Calculated properties

With r2SCAN meta-GGA, we obtain for CaRh2O4 [Fd-3m] a minimum rhodium–oxygen bond distance d_min of 2.06 Å and a minimum calcium–oxygen bond distance d_min of 2.21 Å.

Calculations on K5BaNbP4 [Cc] with r2SCAN+rVV10 yield a minimum niobium–phosphorus bond distance d_min of 2.40 Å, a minimum barium–phosphorus bond distance d_min of 3.23 Å and a minimum potassium–phosphorus bond distance d_min of 3.24 Å.

Calculations on CsAuCl2 [R-3m] with r2SCAN+rVV10 yield a minimum gold–chlorine bond distance d_min of 2.27 Å and a minimum cesium–chlorine bond distance d_min of 3.45 Å.

Calculations on HfRu3B [Pm-3m] with r2SCAN meta-GGA yield a minimum ruthenium–boron bond distance d_min of 2.05 Å and a minimum hafnium–ruthenium bond distance d_min of 2.89 Å.

With r2SCAN meta-GGA, we obtain for Sr4AuIn [Pnma] a minimum strontium–gold bond distance d_min of 3.23 Å and a minimum strontium–indium bond distance d_min of 3.53 Å.

Calculations on Sr2AuBi2 [C2/m] with r2SCAN+rVV10 yield a minimum gold–bismuth bond distance d_min of 2.86 Å and a minimum strontium–bismuth bond distance d_min of 3.36 Å.

Calculations on K2DyBiTe4 [P2/m] with r2SCAN+rVV10 yield a minimum dysprosium–tellurium bond distance d_min of 3.09 Å, a minimum bismuth–tellurium bond distance d_min of 3.14 Å and a minimum potassium–tellurium bond distance d_min of 3.47 Å.

With r2SCAN+rVV10, we obtain for Cs2Mg2Po3 [C2/m] a minimum magnesium–polonium bond distance d_min of 2.77 Å and a minimum cesium–polonium bond distance d_min of 3.76 Å.

With r2SCAN meta-GGA, we obtain for ScZr12Al3 [P4/mmm] a first-neighbor distance r(Zr–Zr) of 3.08 Å, a minimum zirconium–aluminum bond distance d_min of 3.09 Å and a minimum scandium–zirconium bond distance d_min of 3.13 Å.

Calculations on SrIrIn3 [Pnma] with r2SCAN meta-GGA yield a minimum iridium–indium bond distance d_min of 2.66 Å and a minimum strontium–indium bond distance d_min of 3.35 Å.

With r2SCAN meta-GGA, we obtain for La2Pd3Ge5 [Ibam] a minimum palladium–germanium bond distance d_min of 2.48 Å and a minimum lanthanum–germanium bond distance d_min of 3.13 Å.

Calculations on ScGaSn2 [P4/mmm] with r2SCAN meta-GGA yield a minimum scandium–gallium bond distance d_min of 3.12 Å and a first-neighbor distance r(Sn–Sn) of 3.12 Å.

Calculations on Rb2MnGeTe4 [I-42m] with r2SCAN+rVV10 yield a minimum germanium–tellurium bond distance d_min of 2.61 Å, a minimum manganese–tellurium bond distance d_min of 2.77 Å and a first-neighbor distance r(Rb–Rb) of 3.56 Å.

With r2SCAN meta-GGA, we obtain for HfMoAg [P4/nmm] a first-neighbor distance r(Mo–Mo) of 2.77 Å, a first-neighbor distance r(Ag–Ag) of 2.81 Å and a minimum hafnium–molybdenum bond distance d_min of 2.87 Å.

Calculations on BaCa3Ga2 [Cmmm] with r2SCAN meta-GGA yield a minimum calcium–gallium bond distance d_min of 3.05 Å and a minimum barium–gallium bond distance d_min of 3.81 Å.

Calculations on Ca2Ni3P4 [P-4m2] with r2SCAN meta-GGA yield a minimum nickel–phosphorus bond distance d_min of 2.24 Å, a first-neighbor distance r(P–P) of 2.27 Å and a minimum calcium–nickel bond distance d_min of 2.91 Å.

With r2SCAN meta-GGA, we obtain for Li2BaAl2Ge2 [R-3m] a minimum aluminum–germanium bond distance d_min of 2.64 Å, a minimum lithium–germanium bond distance d_min of 2.67 Å and a minimum barium–germanium bond distance d_min of 3.37 Å.

With r2SCAN meta-GGA, we obtain for Na2NpVO6 [C2/m] a minimum vanadium–oxygen bond distance d_min of 1.82 Å, a minimum neptunium–oxygen bond distance d_min of 2.00 Å and a minimum sodium–oxygen bond distance d_min of 2.36 Å.

With r2SCAN meta-GGA, we obtain for Rh4SiSb3 [Pm] a minimum rhodium–silicon bond distance d_min of 2.36 Å and a minimum rhodium–antimony bond distance d_min of 2.56 Å.

Calculations on BaZrAs2 [R3m] with r2SCAN+rVV10 yield a minimum zirconium–arsenic bond distance d_min of 2.77 Å and a minimum barium–arsenic bond distance d_min of 3.20 Å.

With r2SCAN meta-GGA, we obtain for Ir6GaAl5 [Cmmm] a minimum iridium–aluminum bond distance d_min of 2.59 Å and a minimum iridium–gallium bond distance d_min of 2.60 Å.

With r2SCAN meta-GGA, we obtain for Hf4Rh3Cu [I4/mmm] a minimum hafnium–rhodium bond distance d_min of 2.78 Å and a minimum hafnium–copper bond distance d_min of 2.81 Å.

Calculations on disodium hexabromoplatinate (Na2PtBr6) [P2_1/c] with r2SCAN+rVV10 yield a minimum platinum–bromine bond distance d_min of 2.49 Å and a minimum sodium–bromine bond distance d_min of 2.96 Å.

Calculations on HfZr2Ni3PdAs4 [Pm] with r2SCAN meta-GGA yield a minimum nickel–arsenic bond distance d_min of 2.39 Å, a minimum palladium–arsenic bond distance d_min of 2.46 Å, a minimum zirconium–arsenic bond distance d_min of 2.60 Å and a minimum hafnium–arsenic bond distance d_min of 2.71 Å.

Calculations on CsAuSiS3 [C2/m] with r2SCAN+rVV10 yield a minimum silicon–sulfur bond distance d_min of 2.10 Å, a minimum gold–sulfur bond distance d_min of 2.30 Å and a minimum cesium–sulfur bond distance d_min of 3.61 Å.

Calculations on MgIn2VF6 [Fm-3m] with r2SCAN+U yield a minimum magnesium–fluorine bond distance d_min of 2.01 Å, a minimum vanadium–fluorine bond distance d_min of 2.11 Å and a minimum indium–fluorine bond distance d_min of 2.92 Å.

With r2SCAN+rVV10, we obtain for La2MgBi5 [Cmmm] a minimum magnesium–bismuth bond distance d_min of 3.20 Å and a minimum lanthanum–bismuth bond distance d_min of 3.38 Å.

Calculations on Ta4CP2 [P-62m] with r2SCAN meta-GGA yield a minimum tantalum–carbon bond distance d_min of 2.17 Å and a minimum tantalum–phosphorus bond distance d_min of 2.52 Å.

With r2SCAN+rVV10, we obtain for K2Cu2USe4 [C2/m] a minimum copper–selenium bond distance d_min of 2.44 Å, a minimum uranium–selenium bond distance d_min of 2.82 Å and a minimum potassium–selenium bond distance d_min of 3.27 Å.

Calculations on Ti2CrNiIr2Ga2 [P-4m2] with r2SCAN meta-GGA yield a minimum iridium–gallium bond distance d_min of 2.60 Å, a minimum nickel–gallium bond distance d_min of 2.60 Å, a minimum titanium–iridium bond distance d_min of 2.60 Å, a minimum titanium–nickel bond distance d_min of 2.60 Å and a minimum titanium–chromium bond distance d_min of 2.63 Å.

Calculations on Nb3V3B4 [Amm2] with r2SCAN meta-GGA yield a first-neighbor distance r(B–B) of 1.79 Å, a minimum vanadium–boron bond distance d_min of 2.33 Å and a minimum niobium–boron bond distance d_min of 2.40 Å.

Calculations on Y2Mg2Cu [Ibam] with r2SCAN meta-GGA yield a first-neighbor distance r(Cu–Cu) of 2.76 Å, a minimum magnesium–copper bond distance d_min of 2.77 Å and a minimum yttrium–copper bond distance d_min of 2.96 Å.